{"formula": "GaGe2SbTe5", "sg": "P3m1", "case": "point defect Cd_Ga, 1 out of 4", "xc": "PBEsol", "density of states within about 0.4 eV of the Fermi level [states/eV per atom]": 0.336}
{"formula": "alpha-SSn", "case": "(0 1 0) face, film 4.0 angstroms in thickness", "xc": "HSE06@PBE", "ionization potential [eV]": 5.5, "expt.": "SSn (Pnma): ionisation energy 4.71 eV (single crystal, 300 K, XPS)"}